B2 F7 Rb1 [C2, #5]; G0W0 from r²SCAN, before the exciton; theoretical QP gap E<sub>g</sub> (G₀W₀, no e–h interaction): 13.40 eV
intermetallic Sr<sub>3</sub>Mo<sub>2</sub>Al<sub>3</sub> [Pm, #6]; DFT (r2SCAN); crystallographic density D<sub>x</sub>: 3.68 g/cm³; energy relative to the most stable decomposition products: 72 meV per atom; cohesive energy (E<sub>coh</sub>): 3.59 eV atom⁻¹; density of states at the Fermi level: 0.64 per eV per atom
tungsten chromium silicide (W<sub>4</sub>CrSi<sub>3</sub>) [I4/mcm, #140]; DFT (r2SCAN); excess of occupied over unoccupied states in the immediate vicinity of E<sub>F</sub>: 5 %; electronic density of states N(E) just above or just below E<sub>F</sub>, whichever is smaller: 0.44 per eV per atom
Zr9C [P6322]; DFT (r2SCAN); mean atomic volume: 22 Å3/atom
lanthanum ruthenium fluoride (LaRuF<sub>7</sub>) [Cmmm, #65]; r²SCAN+rVV10; mean atomic volume: 16 Å3/atom
yttrium magnesium gallium oxide (YMgGaO<sub>4</sub>) [Pnma, #62]; DFT (r2SCAN); mean atomic volume: 13 Å3/atom
cobalt iridium sulfide (CoIr<sub>2</sub>S<sub>5</sub>) [P2<sub>1</sub>/m, #11], spin-unpolarized; r²SCAN+rVV10; ΔE<sub>f</sub>: -0.5 eV atom⁻¹
intermetallic NiPd<sub>3</sub> [P6<sub>3</sub>/mmc, #194]; DFT-PBEsol; B<sub>0</sub>: 203 GPa
F8 Se1 Ti1 [P-1, #2]; r²SCAN+rVV10; crystallographic density D<sub>x</sub>: 3.30 g/cm³; energy relative to the most stable decomposition products: -3 meV per atom; cohesive energy (E<sub>coh</sub>): 4.22 eV atom⁻¹
intermetallic Cs<sub>2</sub>PbSn [C2/c, #15], start: r²SCAN; GW (G0W0 from r²SCAN); theoretical band gap: 1.7 eV
MnMoN [Pmn21]; DFT-PBEsol; mean atomic volume: 11 Å3/atom
barium titanium tantalum oxide (Ba<sub>4</sub>TiTa<sub>3</sub>O<sub>12</sub>) [P4/mmm, #123], plane: (0 0 1), along: 1 0 0; DFT-PBEsol; τ<sub>ideal</sub>: 28.8 GPa; shear strain corresponding to the ideal shear strength: 30 %
In2TeS5 [P1]; the RPA on the volume (on r²SCAN's orbitals); RPA equilibrium volume: 27.81 Å3/atom
HfAsN3 [C2/m]; DFT (r2SCAN); crystallographic density D<sub>x</sub>: 8.12 g/cm³; cohesive energy (E<sub>coh</sub>): 5.34 eV atom⁻¹
(101)-oriented intermetallic PbSn<sub>2</sub> surface [C2/m, #12]; DFT (r2SCAN); γ<sub>surf</sub>: 0.6 J m⁻²
iron gold arsenide (Fe<sub>2</sub>AuAs) [P4/mmm, #123]; r²SCAN+rVV10; ΔE<sub>f</sub>: 0.2 eV atom⁻¹